Calculations on NaAcSb₂ (P2₁/m) (element: Sb) with r2SCAN, with a core hole yield a mean Sb 3d5/2 binding energy with a core hole of 526.86 eV and a range of the Sb 3d5/2 binding energies over the sites of 1.15 eV.